Within RPBE//r²SCAN+rVV10, the removal of one surface atom as Ir(g) on H-covered Ir(100) at a coverage of 20.4 H atoms/nm², starting from the clean surface (1.18 nm² cell) (remark: not checked against measurements; an upper bound) is found to have a ΔE_rem (minimum over sites found, any ligands supplied by the surface) of 7.49 eV. The removal of one surface atom as SiCl(g) on 4H-SiC(0001), with one H on each top Si atom, after adsorbing 1.0 HCl per nm² (0.98 nm² cell) was studied in rev-vdW-DF2//r²SCAN+rVV10 (remark: not checked against measurements; a rebuilt layer, which a real surface needn't reach; an upper bound; on the hexagonally stacked one of this polytype's two terraces), where its ΔE_rem (minimum over sites found, any ligands supplied by the surface) equals 9.26 eV. Within r²SCAN+rVV10, the removal of one surface atom as TiBr4(g) on initially bare rutile TiO2(110), after replacing 1.7 O per nm² by 2 Br each (1.15 nm² cell) (remark: not checked against measurements; a rebuilt layer, which a real surface needn't reach; an upper bound; sensitive to the slab's thickness) is found to have a ΔE_rem (minimum over sites found, any ligands supplied by the surface) of 4.12 eV. Within RPBE//r²SCAN+rVV10, the removal of one surface atom as CuH(g) on H-covered Cu(110) at a coverage of 22.3 H atoms/nm², starting from the clean surface (0.72 nm² cell) (remark: not checked against measurements; an upper bound) is found to have a ΔE_rem (minimum over sites found, any ligands supplied by the surface) of 2.30 eV. The removal of one surface atom as H2O(g) on rearranged form of amorphous InGaZnO4 with OH, after adsorbing 5.2 HF per nm² (1.16 nm² cell) was studied in HSE06//r²SCAN+rVV10 (remark: not checked against measurements; a rebuilt layer, which a real surface needn't reach; an upper bound; one patch of a glass that a learned potential made), where its ΔE_rem (minimum over sites found, any ligands supplied by the surface) equals 0.84 eV. The removal of one surface atom as SiHF2(g) on Si(110) bearing one H per top Si atom, following adsorption of 1.6 HF per nm² (1.25 nm² cell) was studied in rev-vdW-DF2//r²SCAN+rVV10 (remark: not checked against measurements; a rebuilt layer, which a real surface needn't reach; an upper bound), where its ΔE_rem (minimum over sites found, any ligands supplied by the surface) equals 2.95 eV. Within r²SCAN+rVV10, the removal of one surface atom as HfF4(g) on initially clean amorphous HfO2 with 2.5 O atoms per nm² each replaced by 2 F (1.20 nm² cell) (remark: not checked against measurements; a rebuilt layer, which a real surface needn't reach; an upper bound; one patch of a glass that a learned potential made) is found to have a ΔE_rem (minimum over sites found, any ligands supplied by the surface) of 6.19 eV. The removal of one surface atom as AlO(g) on O-covered Al(110) at a coverage of 2.2 O atoms/nm², starting from the clean surface (0.90 nm² cell) was studied in rev-vdW-DF2//r²SCAN+rVV10 (remark: not checked against measurements; an upper bound), where its ΔE_rem (minimum over sites found, any ligands supplied by the surface) equals 5.02 eV. The removal of one surface atom as ZnCl2(g) on initially clean wurtzite ZnO(10-10) surface after adsorption of 4.5 HCl molecules per nm² (1.34 nm² cell) was studied in r²SCAN+rVV10 (remark: not checked against measurements; an upper bound), where its ΔE_rem (minimum over sites found, any ligands supplied by the surface) equals 3.51 eV. Within RPBE//r²SCAN+rVV10, the removal of one surface atom as H2O(g) on rearranged form of amorphous Ta2O5 with OH, after adsorbing 0.8 HF per nm² (1.27 nm² cell) (remark: not checked against measurements; an upper bound; one patch of a glass that a learned potential made) is found to have a ΔE_rem (minimum over sites found, any ligands supplied by the surface) of 0.67 eV. Within rev-vdW-DF2//r²SCAN+rVV10, the removal of one surface atom as GaF3(g) on F-substituted β-Ga2O3(010) (rearranged, initially clean, 5.1 O replaced per nm², 2 F per replaced O) (1.37 nm² cell) (remark: not checked against measurements; a rebuilt layer, which a real surface needn't reach; an upper bound) is found to have a ΔE_rem (minimum over sites found, any ligands supplied by the surface) of 3.89 eV. The removal of one surface atom as SnF4(g) on fluorinated (110) face of rutile-phase SnO2 carrying 4.7 terminal and 4.7 bridging fluorine atoms per square nanometer, after exchange of 3.1 oxygen atoms per square nanometer for 2 F apiece (1.29 nm² cell) was studied in r²SCAN+rVV10 (remark: not checked against measurements; a rebuilt layer, which a real surface needn't reach; an upper bound; sensitive to the slab's thickness), where its ΔE_rem (minimum over sites found, any ligands supplied by the surface) equals 1.20 eV.